Sr$_{3}$NiPtO$_{6}$ [R-3c], (01-12) surface, O-terminated, with SrNi beneath, from the bulk band edges; r²SCAN+U; EA 2.06 eV
SrMgP$_{3}$O$_{2}$N$_{5}$ [P2$_{1}$/c], (001) surface, P-terminated, with 2 N beneath, from the bulk band edges; hybrid DFT (HSE06); EA 0.68 eV
cubic perovskite rubidium nickel fluoride, (210) surface, terminated by 0.5 F (out of NiF$_{2}$), with RbF$_{0.5}$ (out of RbF) and NiF$_{2}$ beneath, from the bulk band edges; r²SCAN+U; EA 1.97 eV
potassium strontium hexanitrocuprate(II) [Fmmm], (001) surface, N-terminated, with 2 O beneath, from the bulk band edges; hybrid DFT (HSE06); EA 3.64 eV